{"compound": "Pb2HgBr4 (110)", "space_group": "C2/m", "system": "8.4-Å-thick slab", "method": "HSEsol", "calculated Eg [eV]": 3.22}